Computed values

| Formula | Space group | Case | Functional | Result |
|---|---|---|---|---|
| hexagonal BaPt<sub>5</sub> | P6/mmm | -1.5% biaxial strain in the (0001) plane | revPBE | electronic density of states near the Fermi level (within about 0.2 eV) 0.624 states/eV per atom |
| monoclinic Na<sub>7</sub>Mn<sub>5</sub>O<sub>12</sub> | C2 | - | PBE+U | lattice parameter a 5.561 angstrom; unit-cell parameter b 9.502 angstrom; c 10.35 angstrom; interaxial angle β in the conventional cell 102.8 ° |
| trigonal GaAlBN<sub>3</sub> | P3m1 | at 10 GPa | DFT-PBE | hole effective mass m<sub>h</sub>* harmonically averaged over directions 0.596 m_0 |
| RuMo2Si6 | P-3m1 | - | DFT-PBEsol | electronic density of states near the Fermi level (within about 0.2 eV) 0.532 states/eV per atom |